{"compound": "the gas-phase dissociative ionization e⁻ + IrCp(thf) → Ir(thf)⁺ (rearranged) + Cp + 2 e⁻", "system": "thf: tetrahydrofuran", "method": "B2GP-PLYP-D3(BJ)//ωB97X-D3(BJ)", "remark": "not checked against measurements; a ground state's spin is unsure", "thermodynamic threshold (T = 0 K) [eV]": 8.83}
{"compound": "H:Si0.5Ge0.5(100)-2×1 (two H per dimer, one on each atom)", "system": "reaction Si-H* + SiH(NMe2)3 → Si-SiH(NMe2)2* + HNMe2 (ligand exchange on a hydrogen-ended surface), 1.22 nm² surface cell", "method": "ωB97M-V//r²SCAN+rVV10", "remark": "not checked against measurements; includes a rearrangement after desorption; one random arrangement of the alloy", "desorption energy E_des (gaseous product) [eV]": -0.14}
{"compound": "gaseous AsH2I⁺", "system": "doublet, cation of: iodoarsine", "method": "ωB97X-D3(BJ)", "remark": "the ion may have a lower form", "ω_harm (mode 1 of 6, numbered by increasing wavenumber) [1/cm]": 303, "ω_harm (mode 2 of 6, numbered by increasing wavenumber) [1/cm]": 512, "ω_harm (mode 3 of 6, numbered by increasing wavenumber) [1/cm]": 608, "ω_harm (mode 4 of 6, numbered by increasing wavenumber) [1/cm]": 937, "ω_harm (mode 5 of 6, numbered by increasing wavenumber) [1/cm]": 2307, "ω_harm (mode 6 of 6, numbered by increasing wavenumber) [1/cm]": 2347}
{"compound": "the gas-phase reaction BBr3(thf) → BBr3 + THF", "system": "thf: tetrahydrofuran", "method": "a collision-limit estimate on CCSD(T)//PBE0-D3(BJ)", "remark": "not checked against measurements", "common logarithm of an upper bound on the high-pressure-limit rate constant in s⁻¹ at 200 °C": 9.4, "common logarithm of an upper bound on the high-pressure-limit rate constant in s⁻¹ at 300 °C": 11.0, "common logarithm of an upper bound on the high-pressure-limit rate constant in s⁻¹ at 400 °C": 12.2}
{"compound": "Al2O3 on the In-terminated InAs(001) surface", "system": "In atom (bonded to 1 H at 1.80 Å, 2 O at 2.23 to 2.39 Å and 2 As at 2.59 to 2.63 Å; 1.0 Å into the InAs from the interface) in a stack", "method": "HSE", "remark": "one small model of the interface", "ground-state IAO charge of In [e]": 0.64}
{"compound": "unsupported (101) nanosheet comprising 5 cationic layers of t-Hf0.5Zr0.5O2 (P42/nmc)", "system": "cations ordered in alternating Hf and Zr planes, 1 HF added to each face of the 45 Å² surface cell, Miller indices for a 3.6 × 3.6 × 5.2 Å cell", "method": "one-shot HSE06 on r²SCAN+rVV10 orbitals and geometries", "remark": "not checked against measurements; sensitive to the arrangement of H; the k-mesh can miss a band edge", "ionization potential (IP) at the face with the higher vacuum level [eV]": 8.43, "ionization energy (IE) on the side with the lower vacuum energy [eV]": 8.35, "E_vac − E_CBM at the surface with the higher vacuum level [eV]": 2.46, "EA (lower-vacuum-level face) [eV]": 2.38, "calculated energy band gap (counting any surface states) [eV]": 5.97}
{"compound": "the gas-phase reaction CH3C(O)CHCO → CH3C(CH)O + CO", "method": "CCSD(T)//PBE0-D3(BJ)", "remark": "not checked against measurements; a ground state's spin is unsure", "298 K enthalpy of reaction [kJ mol⁻¹]": 306.9}
{"compound": "otherwise hydrogen-covered InN(0001) surface", "system": "reaction H2(g) + CH3* → H* + CH4(g) (exchange with a surface group; the molecule's H atom bonds to the surface group's C atom, and the rest of the molecule stays on the surface) at a surface In atom, H coverage of 3/4 monolayer, adjacent In-H group, surface supercell of 1.30 nm²", "method": "transition-state theory on RPBE//r²SCAN+rVV10", "remark": "not checked against measurements", "log₁₀ of the rate of crossing the barrier from the gas, per free site, in s⁻¹, at p = 1 Torr and T = 400 °C": -5.4, "log₁₀ of the rate of crossing the barrier from the gas, per free site, in s⁻¹, at p = 1 Torr and T = 550 °C": -3.9, "log₁₀ of the rate of crossing the barrier from the gas, per free site, in s⁻¹, at p = 1 Torr and T = 700 °C": -2.8}
{"compound": "Mo(110) with one threefold-site O atom per two top-layer Mo atoms (2×1 periodicity)", "system": "O atom (in C8H10O2Ru; bonded to C, and to 2 Mo of the surface) of reacted tricarbonyl(2,3-dimethylbutadiene)ruthenium (split into C8H10O2Ru (on Mo and O) and CO (on Mo)), adsorbed at an areal density of 0.89/nm²", "method": "r²SCAN on r²SCAN+rVV10 geometries", "remark": "other products may be lower", "net Bader charge of the oxygen atom in the ground state [e]": -1.17, "q_Bader(O) with the core hole (hole charge included) [e]": -0.77, "core-hole-induced increase in the adsorbate's Bader electron count (overestimates CT)": 0.88}
{"compound": "the gas-phase dissociation SiHI → SiH + I", "method": "PBE0-D3(BJ)//ωB97X-D3(BJ)", "remark": "not checked against measurements", "bond dissociation energy at 0 K [eV]": 3.05}
{"compound": "β-Si3N4(0001) surface with 6.0 NH2 groups and 6.0 NH groups per nm²", "system": "etch step (*N)2(*NH)GeF + HCl(g) → (*N)2GeClF···*NH2 (HCl adding across the Ge-N back bond (to *NH); Ge in place of the reacting Si atom), 1.50 nm² surface cell", "method": "RPBE//r²SCAN+rVV10", "remark": "r2SCAN+rVV10 missed its lab check on barriers; a higher saddle may lie on the way; a proton is already shared or passed in the adsorbed state", "activation energy from the adsorbed state [eV]": 1.29}
{"compound": "V_O in amorphous In-Ga-Zn-O (In:Ga:Zn = 4:2:3 at. ratio)", "system": "Δμ = 0 relative to ½O2, E_F = CBM, sample 3 with 168 atoms", "method": "HSE", "remark": "a learned potential made the glass; not checked against measurements; corrected for the glass's own relaxation", "formation energy at the most stable site in charge state +2 [eV]": 1.64}